At the rev-vdW-DF2//r²SCAN+rVV10 level, the etch step (*Ge)SiBr3 + HF(g) → *GeH + SiBr3F(g) (HF breaking the last Si-Ge back bond) on H-terminated Ge(111) (one H per surface Ge atom) (computational cell spanning 1.25 nm² in the surface plane) (remark: not checked against measurements) shows a pre-reaction adsorption energy (negative = favorable) of -0.20 eV, a ΣE(isolated products) − ΣE(isolated reactants) of -0.51 eV, an energy of the adsorbed products relative to the separated reactants of -0.79 eV and a desorption energy of the gas-phase product of 0.28 eV.
According to RPBE//r²SCAN+rVV10, the etch step (*Si)2(*SiH)SiBr + Br2(g) → (*Si)2SiBr2 + *SiHBr (Br2 breaking the Si-Si dimer bond) on H-terminated Si(100)-(2×1) (one H per dimer atom) (computational cell spanning 1.18 nm² in the surface plane) (remark: not checked against measurements) has a pre-reaction adsorption energy (negative = favorable) of 0.09 eV.
According to rev-vdW-DF2//r²SCAN+rVV10, the reaction Ga-O-H* + SiH3(NiPr2) → Ga-O-SiH3* + HNiPr2 (next cycle's ligand exchange; following O-H* + GaMe3 → O-GaMe2* + CH4 and then O-GaMe2* + H2O → O-GaMe(OH)* + CH4 and then O-GaMe(OH)* + H2O → O-Ga(OH)2* + CH4; the grafted Ga is bonded to one O and one OH of the surface) on α-cristobalite SiO2(101) with 4.9 single silanols per nm² (1.63 nm² cell) (remark: not checked against measurements; the reference surface relaxed to a lower form; the starting fragment isn't quite the equation's) has an adsorption energy prior to reaction (negative values indicate binding) of -0.93 eV, a final-state energy with the by-product desorbed, referenced to the isolated reactants of -0.54 eV, a ΔE (separated reactants → adsorbed products, before desorption) of -0.89 eV and a desorption energy of the gas-phase product of 0.35 eV.
At the RPBE//r²SCAN+rVV10 level, the reaction O-ZrCl3* + H2O → O-ZrCl2(OH)* + HCl (co-reactant's ligand exchange; following O-H* + ZrCl4 → O-ZrCl3* + HCl; the grafted Zr is bonded to one O and one OH of the surface) on amorphous HfO2 with 6.7 OH per nm² (1.19 nm² cell) (remark: not checked against measurements; includes a rearrangement of the surface; one patch of a glass that a learned potential made) shows an adsorption energy prior to reaction (negative values indicate binding) of -0.39 eV.
At the RPBE//r²SCAN+rVV10 level, the reaction N2H4 → NH2* + NH2* (dissociative adsorption) on bare Pt(111) (1.07 nm² cell) (remark: not checked against measurements; its electronic state is in doubt) shows an adsorption energy prior to reaction, negative for binding of -0.74 eV and an energy change from the separated reactants to the product, at the best site located of -0.69 eV.
According to r²SCAN+rVV10, the etch step *AlBr + HBr(g) → *AlBr-Br + H (on 1 Br) (HBr splitting its H-Br bond; once the site has reacted with 1 HBr) on bare amorphous Al2O3 (at a site with one Al that starts bonded to O at 1.71, O at 1.79, O at 1.82 and Br at 2.27 Å, 1.11 nm² cell) (remark: not checked against measurements; one patch of a glass that a learned potential made) has a pre-reaction adsorption energy (negative = favorable) of -0.61 eV.
According to rev-vdW-DF2//r²SCAN+rVV10, the reaction O-H* + InEt3 → O-InEt2* + C2H6 (first ligand exchange) on rutile SnO2(110), hydroxylated with 4.7 terminal OH/nm² and 4.7 bridging OH/nm² (cell cross-section 1.29 nm² parallel to the surface) (remark: not checked against measurements; charge probably enters the slab's conduction band, so it's sensitive to the k-mesh and method; sensitive to the slab's thickness) has an adsorption energy prior to reaction, negative for binding of -0.94 eV.
At the HSE06-D3(BJ)//r²SCAN+rVV10 level, the ligand transfer F* + Zn(C2H5)2 → C2H5* + ZnF(C2H5), which hands C2H5 to a top Al atom (originally bonded to 6 F) on alpha-AlF3 (01-12), 6-fold coordinated site (simulation cell with a 1.92 nm² cross-section parallel to the surface) (remark: not checked against measurements) shows a pre-reaction adsorption energy, negative for a bound state of -1.13 eV and an energy change of reaction, separated reactants to products after desorption of 0.81 eV.
At the r²SCAN+rVV10 level, the etch step SF6(g) → F (on 3 Co) + SF5 (on 2 Co), where the SF5 is held only through its F, with no bond from its S to the surface (SF6 breaking its S-F bond) on bare Co(0001) (0.84 nm² cell) (remark: not checked against measurements) shows a pre-reaction adsorption energy, negative for a bound state of -0.28 eV and a ΔE from the separated reactants to the product of -2.66 eV.
According to RPBE//r²SCAN+rVV10, the ligand transfer F* + SiHCl(CH3)2 → H* + SiFCl(CH3)2, which hands H to a top Zr atom (originally bonded to 6 F) on β-ZrF4(100) surface (simulation cell with a 1.54 nm² cross-section parallel to the surface) (remark: not checked against measurements) has a pre-reaction adsorption energy, negative for a bound state of 0.40 eV, an energy change of reaction, separated reactants to products after desorption of 1.14 eV, a reaction energy before product desorption, relative to the separated reactants of 1.08 eV and a product desorption energy of 0.06 eV.
According to r²SCAN+rVV10, the etch step *AsH + HF(g) → F (on 1 In) + *AsH-H (HF splitting its H-F bond; once the site has reacted with 1 HF) on clean InAs(110) (computational cell spanning 1.57 nm² in the surface plane) (remark: not checked against measurements) has a pre-reaction adsorption energy (negative = favorable) of -1.20 eV.
At the HSE06-D3(BJ)//r²SCAN+rVV10 with a CCSD(T) cluster correction level, the reaction N-SiH2(NH2)* + NH3 → N-SiH(NH2)2* + H2 (co-reactant's ligand exchange; following N-H* + SiH2(NEt2)2 → N-SiH2(NEt2)* + HNEt2 and then N-SiH2(NEt2)* + NH3 → N-SiH2(NH2)* + HNEt2; the grafted Si is bonded to one NH of the surface) on β-phase Si3N4(0001) at coverages of 6.0 NH2 nm⁻² and 6.0 NH nm⁻² (calculated in a cell of 1.50 square nanometers) (remark: not checked against measurements) shows an adsorption energy prior to reaction (negative values indicate binding) of -0.39 eV, a final-state energy with the by-product desorbed, referenced to the isolated reactants of -0.50 eV, a ΔE (separated reactants → adsorbed products, before desorption) of -0.56 eV and a desorption energy of the gas-phase product of 0.07 eV.